Simulation summary

Formula & Case & Functional & Remark & Result \\
\hline
gas-phase dissociation Pd(allyl)F⁺ → PdF + allyl⁺ & - & ωB97M-V//ωB97X-D3(BJ) & not checked against measurements; unsure, as CCSD(T) disagrees & ΔE of dissociation at 0 K 1.74 eV \\
amorphous InGaZnO_x (In/Ga/Zn molar ratio 3/1/1) & O atom (neighbours Ga at 1.81 Å (which has 4 O), In at 2.07 Å (5 O), In at 2.14 Å (6 O)), pristine structure from quench run 2, 1 eV line broadening, absolute energy scale set by the measured peak of ZnO & r2SCAN with half a core hole & not checked against measurements; a learned potential made the glass & σ$_{peak}$ (O K-edge absorption, 1st of 4 peaks) 1.00 Mb; absolute height of the 2nd of 4 peaks in the oxygen K-edge absorption spectrum 1.00 Mb; O K-edge XANES peak cross-section (peak 3 of 4) 0.79 Mb; absolute height of the 4th of 4 oxygen K-edge XAS peaks 0.47 Mb \\
amorphous SiO$_{2}$ bearing 4.1 silicon-bound CH$_{3}$ groups per square nanometer & O atom (in C11H20O2; bonded to C, and to Si of the surface; accepting an H bond from O) of reacted 2,2,6,6-tetramethyl-3,5-heptanedione (enol) (turned into C12H23O2 (with CH3 from the slab, on Si)), at a coverage of 0.34/nm² & r2SCAN on r2SCAN+rVV10 geometries & one small patch, and a learned potential made the glass; other products may be lower & ground-state partial charge on O from Bader analysis -1.42 e; final-state Bader charge of O, including the core-hole charge -0.81 e; change in adsorbate Bader electron population from the ground state to the core-hole state (overestimates electron transfer) 0.28 \\
amorphous InGaZnO_x (In/Ga/Zn molar ratio 1/3/2) & Ga atom (bonded to 4 O; to 5 O without the defect; 3.23 Å from the defect) at an O vacancy (charge +2; the missing O was bonded to 1 In, 1 Ga and 1 Zn; nearest metals In at 2.4 Å, Zn at 2.4 Å, Ga at 3.2 Å, Ga at 3.3 Å and In at 3.4 Å) & LAK on r2SCAN geometries & such values missed their lab check; a learned potential made the glass; includes a lasting rearrangement of the glass & quadrupole interaction constant C_Q of the ⁷¹Ga nucleus 15.8 MHz \\
pair of neutral Ca and Tc atoms in vacuum & lowest state identified, spin-unrestricted SCF & scalar-relativistic r2SCAN & - & N$_{α}$ − N$_{β}$ at R = 0.6 Å 1; N$_{α}$ − N$_{β}$ at R = 0.7 Å 1; N$_{α}$ − N$_{β}$ at R = 0.8 Å 1; N$_{α}$ − N$_{β}$ at R = 0.9 Å 1; N$_{α}$ − N$_{β}$ at R = 1 Å 1; N$_{α}$ − N$_{β}$ at R = 1.1 Å 1 \\
reduced-density amorphous InGaZnO$_{4}$ (ρ = 4.75 g cm⁻³) & Ga atom (with a share of the trapped electrons; neighbours O at 1.87, 1.88 and 1.89 Å; nearest metal In at 2.70 Å; 1.62 Å from the defect) at an O vacancy (charge 0; the missing O was bonded to 2 In and 1 Ga; nearest metals Ga at 1.6 Å, In at 1.8 Å, In at 2.4 Å, Ga at 3.4 Å and In at 3.6 Å) & HSE06 on r2SCAN geometries & such values missed their lab check; a learned potential made the glass & quadrupole interaction constant C_Q of the ⁷¹Ga nucleus 10.4 MHz; asymmetry η$_{Q}$ of the quadrupole coupling tensor 0.48 \\
tetragonal (P4mm) BaTiO$_{3}$(001) sandwiched between short-circuited Pt(001) electrodes & 21 cation planes thick, ending in TiO2, fcc Pt strained to fit the film, abrupt single-domain model & RPBE on r2SCAN+rVV10 geometries & the same calculation in HSE06 missed its lab check; carriers spilled into the film in r2SCAN+rVV10, so barriers and fields reflect a pinned band edge, not the interface & electron Schottky barrier height with polarization pointing away from the interface 0.28 eV; φ$_{Bn}$ at the interface where P points from the film into the electrode -0.25 eV; hole Schottky barrier height with polarization pointing away from the interface 1.61 eV; φ$_{Bp}$ at the interface where P points from the film into the electrode 2.15 eV \\
GeS$_{2}$ (amorphous) & over an ensemble of 5 cells of 102 atoms & r2SCAN+rVV10 & a learned potential made the glass & density 2.72 g/cm³ \\
dipolar dissociation (DD) channel e⁻ + BBr$_{3}$(CO) → Br⁻ + [BBr$_{2}$(CO)]⁺ + e⁻ (gas phase) & - & CCSD(T)//ωB97X-D3(BJ) & not checked against measurements & thermochemical threshold at 0 K 7.28 eV \\
4H-silicon carbide & N at an interstitial site adjacent to a P-on-C substitution, 4H polytype, charge 0, C1 symmetry, local vibrational mode: the highest of 2 found about its light atoms, an asymmetric C-N-Si stretch & r2SCAN meta-GGA & - & harmonic frequency 1301 1/cm; ν̃_harm (¹⁴N → ¹⁵N at the defect's N) 1273 1/cm; ω$_{harm}$ (one ¹²C → ¹³C, 1.43 Å from defect N) 1288 1/cm \\
amorphous InGaZnO_x (In/Ga/Zn molar ratio 1/1/2) & Zn atom (bonded to 4 O; 3.51 Å from the defect) at interstitial H (charge -1; as a hydroxyl; nearest metals Ga at 2.3 Å, Zn at 2.4 Å, Zn at 2.5 Å, Zn at 2.5 Å and In at 3.1 Å) & LAK on r2SCAN geometries & such values missed their lab check; a learned potential made the glass; it may ionize in a larger cell; metals trap two of the electrons, and in HSE06 such forms are almost never as stable as charge +1 & ⁶⁷Zn quadrupolar coupling constant C_Q 14.8 MHz \\
TiN(111), with a full layer of O in the places of the next N, and H on one O in three, carrying the product of O-H* + RuO4 → O* and (RuO4·H)* & reaction RuO3(OH)* + H2 → (RuO3(OH)·H2)* (with its H-H bond parted), surface cell area 0.93 nm² & r2SCAN+rVV10 & not checked against measurements; a structure isn't fully relaxed; other bonds change too; the path runs on past a lower product; the reference surface relaxed to a lower form & reaction energy from the separated reactants to the adsorbed products, with the surface annealed -1.50 eV \\